With the study of a defect (r2SCAN+rVV10, against HSE06's band edges), we obtain for an In atom occupying a Sn lattice site (InSn) in Ag2PbAl2Sn3S8 in P21, no. 4 a dopant's formation energy in mid-gap of 0.78 eV.

Calculations on Rb2Zn2ThSeS4 in Cmcm, no. 63 with r2SCAN yield a bulk modulus of 28 GPa.

With r2SCAN, we obtain for SrAcAlTiO6 in F-43m a volume of 11.7 Å³/atom.

Calculations on ordered CdSe0.25S0.75 in I-42m, no. 121 with r2SCAN yield a formation energy of -0.79 eV/atom.

With r2SCAN+rVV10, we obtain for zinc-blende CdS in F-43m, no. 216 a density of 4.79 g/cm³, an energy above competing phases of -393 meV/atom and a cohesive energy of 2.99 eV/atom. When it is measured, the density is 4.82 g/cm³ (cubic). When CdS (P63mc) is measured, the cohesive energy is 538 kJ/mol (heats of formation).

With r2SCAN+rVV10, we obtain for Ba2La8Al2BiO3Te in Cmmm a bulk modulus of 58 GPa.

Calculations on Hf3TiGe7TcF32 in P1, no. 1 with r2SCAN+rVV10 yield a formation energy of -2.94 eV/atom.

Calculations on Rb2LiPtF5 (rubidium lithium platinum fluoride) in P4/mmm, no. 123 with r2SCAN+rVV10 yield a bulk modulus of 44 GPa.

Calculations on Mg2HfO4 in P4122 with r2SCAN+rVV10 yield a shear modulus of 76 GPa and a Young's modulus of 195 GPa.

Calculations on TiGe2O6 in C2/c, no. 15 with PBEsol yield a shear modulus of 48 GPa and a Young's modulus of 122 GPa.

Calculations on intermetallic La4FeIr5 in Pmna, no. 53 with r2SCAN yield a volume of 21.8 Å³/atom.

Calculations on Rb2PdH4 (rubidium palladium hydride) in P42/mnm, no. 136 with r2SCAN yield a net magnetic moment of 0.00 μB/atom.

With r2SCAN+rVV10, we obtain for the (010) surface plane of (C3AsN3BrF7)(C3AsN3F8)3 in P1, no. 1 a surface energy of 0.10 J/m2.

With r2SCAN+rVV10, we obtain for KSnCl3 (potassium tin chloride) in Pna21, no. 33 a volume of 30.7 Å³/atom.

With r2SCAN, we obtain for Co2AlP in P4/mmm a theoretical band gap of 0.00 eV.

Calculations on the (21-1) surface plane of LiAl5Sb4Te2 in C2, no. 5 with r2SCAN+rVV10 yield a surface energy of 0.65 J/m2.